First-principles data

compound  symmetry  case  theory  remark  result
Zr2N  R-3m, no. 166  -  OFR2  -  energy of formation -1.3 eV per atom
MgPb5SSe5  P2/m  -  HSE06  -  lowest optical phonon at the zone centre (negative if imaginary) 15.18 cm⁻¹
CsRbNa2Zr2O6  Amm2, no. 38  -  r2SCAN+D3(BJ)  doubtful  hole mass (harmonic mean over directions) 1.844 m_e
Co4Ga3Ge  P4/mmm  +1% uniaxial strain along [110], other dimensions held  PET-OMat-S (machine-learned potential)  -  energy relative to the unstrained cell 0.890 meV/atom; uniaxial stress, positive in tension 2.325 GPa
NbMo3  Fm-3m  -  MACE-MPA-0 (machine-learned potential)  -  bulk modulus 299 GPa
Mn3FeAl4  P4/mmm, no. 123  -  PBEsol  -  energy of formation -0.3 eV per atom
BaSr3H6Br2  Cm, no. 8  -  r2SCAN  -  volume 19 Å³ per atom
Ta6CN5  P-6m2, no. 187  -  PBEsol  without LO-TO splitting  top optical phonon 693 cm⁻¹
Cs2AgBiCl6 double perovskite  -  -1.6% biaxial strain in the (001) plane  r2SCAN+D3(BJ)-ATM  -  static permittivity 10
ordered Cd0.25Zn0.75O  P-4m2, no. 115  -  vdW-DF2  -  volume 14 Å³ per atom
Nb2CuCS2  P3m1, no. 156  -1% biaxial strain in the (11-20) plane  TM  -  density of states within about 0.2 eV of the Fermi level 0.263 states/eV per atom
half-Heusler TaFeSb  -  +2.4% biaxial strain in the (111) plane  MS1  -  energy relative to the unstrained cell 18.74 meV/atom; mean in-plane stress, positive in tension 7.215 GPa
YCdNS  R-3m, no. 166  -  rVV10  -  hole mass (harmonic mean over directions) 0.333 m_e; elastic constant C11 74.26 GPa; elastic constant C12 73.31 GPa; elastic constant C13 28.96 GPa; elastic constant C33 52.68 GPa
CsRbNa2Cd2O4  Cm  -  r2SCAN+D3(BJ)  -  energy of formation -1.3 eV per atom
BaCa2SeO6  R-3, no. 148  +1% biaxial strain in the (0001) plane  PBE0  -  lowest optical phonon at the zone centre (negative if imaginary) 91.86 cm⁻¹
Pb4Hg2Se4TeS  Cm  -  optB88-vdW  -  volume 36 Å³ per atom
In2GaAlAs4  Pmm2, no. 25  -  r2SCAN  without LO-TO splitting  top optical phonon 360 cm⁻¹
Rb2TlInO4  P2/m, no. 10  -  r2SCAN0  -  computed band gap 3.5 eV
In3BN3P  P3m1, no. 156  -2% biaxial strain in the (11-20) plane  N12  -  volume 14 Å³ per atom
ZnInAsTe  R3m, no. 160  -  WC  -  volume 29 Å³ per atom
In2AlN3  P6_3mc, no. 186  -  r2SCAN  -  lattice constant a 3.389 Å; lattice constant c 16.68 Å; density 5.980 g/cm³; mean distance to the nearest neighbour 2.017 Å
NbW3  Immm, no. 71  -  rev-vdW-DF2  -  density of states within about 0.2 eV of the Fermi level 0.396 states/eV per atom; mean Fermi velocity 7.773 10⁵ m/s
Cd2Fe3Si  R-3m, no. 166  +1.6% biaxial strain in the (0001) plane  LDA  -  net moment 0.9 μB per atom
Pb3Sn3S2Se4  P-3m1, no. 164  +1.5% uniaxial strain along [1-100]  PBEsol  -  volume 27 Å³ per atom